DFT results

When a Hf atom (bonded to 4 F, and to 2 O of the surface) of intact adsorbed HfF4 on amorphous SiO2 with 2.1 OSiMe3 and 2.1 OH per nm² (coverage 0.69 per nm²) is calculated with r2SCAN+rVV10 (remark: one small patch, and a learned potential made the glass; the surface is metastable, as it has a lower form), the shortest Hf–F bond is 1.90 Å, the largest bond length d(Hf–F) is 1.97 Å, the shortest Hf–O bond length to the surface is 2.32 Å, the d_max(Hf–O_surf) is 2.38 Å and the z coordinate relative to the highest non-hydrogen atom of the slab without adsorbate is -1.8 Å.